Computed values

Calculations on the reaction SiCl₂OC(CH₃)(CHC(CH₃)(O))* → acac* + SiCl₂* on Sc/Si-terminated ScSi(010) (axes c < a < b) (acac: acetylacetonate) with rev-vdW-DF2 (remark: the barrier may be too low, as DFT didn't follow the whole path) yield a O-Si distance in the transition state (breaking bond) of 2.31 Å, a magnitude of the transition state's imaginary frequency (rigid slab) of 92 cm-1, a net Bader charge on the adsorbate in the transition state of -2.04 e and a zero-point correction to the forward barrier of -0.04 eV.